hexagonal SiO₂ (space group No. 180), (10-10) biaxial strain, ε = -2%
functional: HSE06@PBE
calculated band gap Eg: 7.6 eV
measured: unstrained SiO2 (quartz, P3121): band gap 9.0 eV (approximate)

tetragonal PbGeSi₁₄ (space group No. 111), -0.8% axial strain in the [001] direction
functional: WC
calculated band gap Eg: 0.0 eV

marshite (CuI), input structure: Pc, No. 7
functional: r2SCAN+D3(BJ)
calculated band gap Eg: 1.7 eV
measured: band gap 3.12 eV (zincblende, 4 K, exciton absorption series)

orthorhombic MgAl₂O₄ (space group No. 74), (010) biaxial strain, ε = +2.4%
functional: r2SCAN+D4
calculated band gap Eg: 5.4 eV

tetragonal Y₂CuO₄ (space group No. 139)
functional: DFT (PBEsol)
calculated band gap Eg: 0.0 eV

trigonal ordered In₀.₅Al₀.₅N (space group No. 156)
functional: GW (G0W0@PBE)
calculated band gap Eg: 1.7 eV
measured: In0.5Al0.5N (alloy, wurtzite, P63mc): optical gap 2.56 eV (film, sputtered on sapphire, degenerate n-type 10^20-10^21 cm-3, Burstein-Moss shifted)

hexagonal ordered CaS₀.₅Te₀.₅ (space group No. 187)
functional: HSE06+D3(BJ)
calculated band gap Eg: 3.2 eV

rock-salt AgF (space group Fm-3m), +1.5% biaxial strain in the (001) plane
functional: DFT (PBE)
calculated band gap Eg: 0.0 eV
measured: unstrained AgF (Fm-3m): band gap 2.8 eV

tetragonal HfZrGe₂O₈ (space group No. 82), (001) biaxial strain, ε = +0.8%
functional: HSE06@PBE
calculated band gap Eg: 5.7 eV

tetragonal NbMoC₂ (space group No. 123)
functional: DFT (PBEsol)
calculated band gap Eg: 0.0 eV

hexagonal TaReS₄ (space group No. 187)
functional: LDA+SOC
calculated band gap Eg: 0.0 eV

tetragonal ZrPbS (space group No. 129), P = 1 GPa
functional: optB88-vdW
calculated band gap Eg: 0.0 eV